## trigonal LaPdPtIn in No. 164
r2SCAN results
Drude plasma energy ħΩ_p: 4.48 eV
√⟨v_F²⟩: 6.01 ×10⁵ m/s
product of electrical resistivity ρ and carrier mean free path λ: 15.7 ×10⁻¹⁶ Ω m²
smallest principal plasma frequency: 3.16 eV
largest principal plasma frequency: 5.01 eV
resistivity scaling figure of merit ρλ for the best axis: 12.9 ×10⁻¹⁶ Ω m²

## Ti2Nb5 in I4/mmm
r2SCAN results
density of electronic states at εF: 1.41 per eV per atom

## rhombohedral Ni3Rh3Zn in No. 148
r2SCAN results
per-atom electron population of the occupied Ni(3d) states: 8.8
nickel 3d band centre (filled states only, Fermi level at zero): -2.20 eV
per-atom electron population of the occupied Rh(4d) states: 8.4
rhodium 4d band centre (filled states only, Fermi level at zero): -2.90 eV
per-atom electron population of the occupied Zn(3d) states: 10
zinc 3d band centre (filled states only, Fermi level at zero): -7.28 eV

## Ba2Sn(OH)8 in P21/c
r2SCAN results
energy offset between the first and second valence bands: 0.00 eV